Computed values

TASK run on CaSiP2 (I-42d) finished: m_e* = 0.62 m_0
r²SCAN run on Pb3WO6 (C2/m) finished: m_e* = 0.63 m_0
HSE run on Rb2SBr4 (I4/mmm) finished: m_e* = 0.70 m_0
DFT-LDA run on ZrAuAl (F-43m) finished: m_e* = 0.30 m_0
GGA-PBEsol run on K2CaMgF6 (Fm-3m) finished: m_e* = 0.53 m_0
DFT-LDA run on CsMgAgSe2 (Cmme) finished: m_e* = 0.34 m_0
r²SCAN run on YTaO4 (P4/nbm) finished: m_e* = 3.18 m_0
DFT-LDA run on Cd2Sn3O8 (C2/m) finished: m_e* = 0.21 m_0
BEEF-vdW run on BaHfV2O8 (P-3m1) finished: m_e* = 1.29 m_0
r²SCAN run on Be2Si2PAs3 (C2) finished: m_e* = 0.39 m_0
r²SCAN+rVV10 run on Cu2PbGeCl6 (R-3) finished: m_e* = 0.54 m_0
r²SCAN run on Ba2MgS2I2 (I4/mmm) finished: m_e* = 0.51 m_0
GGA-PBEsol run on LiHfPtIn (F-43m) finished: m_e* = 1.32 m_0
vdW-DF run on ZnAlInO4 (Imma) finished: m_e* = 0.24 m_0
GGA-PBEsol run on YAuO2 (R-3m) finished: m_e* = 0.37 m_0
HSE run on MgHgZn2Te2Se2 (C2) finished: m_e* = 0.13 m_0
TASK run on RbKSe (P4/nmm) finished: m_e* = 0.37 m_0
PBEsol+SOC run on K2Sr2AsP (P-4m2) finished: m_e* = 0.20 m_0
rev-vdW-DF2 run on Ge2Bi2S2Te3 (R3m) finished: m_e* = 0.21 m_0
vdW-DF-C09 run on Li2ZnSiS2Te2 (C2) (remark: doubtful) finished: m_e* = 0.32 m_0
vdW-DF3-opt1 run on CsK2InCl6 (R-3) finished: m_e* = 0.70 m_0
GGA-PBEsol run on KBeAs (P-6m2) finished: m_e* = 0.47 m_0
r²SCAN run on RbNaZnS2 (C2/c) finished: m_e* = 0.28 m_0
r²SCAN run on MgGeSbAsO8 (Cm) finished: m_e* = 0.36 m_0
TM run on Cd6Te5Se (P31m) finished: m_e* = 0.09 m_0
GGA-PBEsol run on MgBe2Se3 (Cc) finished: m_e* = 0.38 m_0
HSE run on CsIrTe2 (P63/mmc) finished: m_e* = 0.25 m_0
r²SCAN+rVV10 run on HPbSeCl (C2/m) finished: m_e* = 0.68 m_0
GGA-PBEsol run on LiTaPtCd (F-43m) finished: m_e* = 1.96 m_0
r²SCAN run on KScS2 (P-3m1) finished: m_e* = 0.86 m_0
r²SCAN+D3(BJ)-ATM run on Ag2AlF5 (Immm) finished: m_e* = 0.57 m_0
SCAN+rVV10 run on CdSbI (P21/m) (remark: doubtful: the gap is so narrow that the bands may be inverted) finished: m_e* = 0.14 m_0